Calculations on rhombohedral ordered Ba<sub>0.5</sub>Sr<sub>0.5</sub>F in R-3m with r2SCAN yield an EFG tensor eigenvalue V<sub>zz</sub> for Ba of 16.0 ×10²¹ V/m², an asymmetry parameter η of the Ba EFG tensor of 0.00, a Ba quadrupolar coupling constant C<sub>Q</sub> (absolute value) of 91.5 MHz, a highest-frequency Ba NQR line of 45.8 MHz, an EFG tensor eigenvalue V<sub>zz</sub> for Sr of -7.23 ×10²¹ V/m² and an asymmetry parameter η of the Sr EFG tensor of 0.00.
Calculations on monoclinic MnSn<sub>2</sub>F<sub>6</sub> (manganese tin fluoride) in C2/c with r2SCAN+U yield an effective DOS N<sub>v</sub> (T = 300 K) of 4.8e+19 per cm³, a spacing between the uppermost valence band and the next one of like spin of 0.08 eV and a depth of the opposite-spin valence-band top below the VBM of 0.10 eV.
With r2SCAN, we obtain for hexagonal Hf<sub>4</sub>ZnGaC<sub>2</sub> (hafnium zinc gallium carbide) in P-6m2 an average Bader charge of Hf of 1.66 e, an average Bader charge of Zn of -1.04 e, an average Bader charge of Ga of -1.09 e and an average Bader charge of C of -2.26 e.
Calculations on rhombohedral Zr<sub>3</sub>Cu<sub>2</sub>Zn<sub>7</sub> intermetallic in R-3m with r2SCAN yield a net magnetic moment μ of 0.2 μB/atom.
Calculations on tetragonal MnFe<sub>2</sub>Ni<sub>9</sub> intermetallic in P4/mmm with r2SCAN yield a Mn 3d PDOS per atom integrated over occupied states of 5.7, an E<sub>F</sub>-referenced center of mass of the occupied Mn 3d partial DOS of -2.69 eV, a Fe 3d PDOS per atom integrated over occupied states of 6.6, an E<sub>F</sub>-referenced center of mass of the occupied Fe 3d partial DOS of -3.76 eV, a Ni 3d PDOS per atom integrated over occupied states of 8.8 and an E<sub>F</sub>-referenced center of mass of the occupied Ni 3d partial DOS of -2.41 eV.
Calculations on orthorhombic SrLaCuGe<sub>3</sub> (strontium lanthanum copper germanide) in Fmmm with r2SCAN yield an unscreened Drude plasma frequency ħω_p of 2.92 eV, a lowest bare plasma energy over all polarisations of 1.93 eV, a first (lowest) plasmon energy of 13.57 eV, a solar absorptance at zero transmittance of 53 %, a T<sub>lum</sub> (film thickness 10 nm) of 26 % and a width of the hyperbolic region of 0.00 eV.
Calculations on rhombohedral Rb<sub>2</sub>CaMnI<sub>6</sub> (rubidium calcium manganese iodide) in R-3 with r2SCAN+U+rVV10 yield a m<sub>h</sub>* (ab plane) of 4.2 m0 and a c-axis hole effective mass of 1.6 m0.
Calculations on hexagonal La<sub>3</sub>CuSiS<sub>7</sub> in P6<sub>3</sub> with r2SCAN yield a Pugh's ratio B/G of 1.90, a P-wave velocity V<sub>P</sub> of 5.02 km/s, a transverse elastic wave velocity v<sub>t</sub> of 2.79 km/s, an average sound velocity of 3.11 km/s, a Debye characteristic temperature of 327 K and a minimum lattice contribution to the thermal conductivity of 0.74 W/mK.
With r2SCAN+rVV10 shifted to the HSE06 gap, we obtain for orthorhombic C<sub>4</sub>H<sub>4</sub>CuN<sub>3</sub>O<sub>3</sub> in Pnma an index of refraction for a-polarized light (589 nm) of 1.95, a b-axis refractive index at 589 nm of 2.77 and an index of refraction for c-polarized light (589 nm) of 1.85.
Calculations on CaAgAuSi2 in I-4m2 with r2SCAN yield a mean atomic volume of 19 A^3/atom.
Calculations on AuSbOS in P21 with r2SCAN yield an E above hull of 49 meV atom⁻¹, an E<sub>coh</sub> per atom of 3.58 eV atom⁻¹, a calculated density of 6.34 g/cm^3 and a heat of formation with spin-orbit effects included of -0.627 eV atom⁻¹.
With r2SCAN+rVV10, we obtain for C9H10CuN6O in P-1 a hole effective mass at 23° from [11−1] of 15 m0 and a hole effective mass at 8° from the b axis of 22 m0.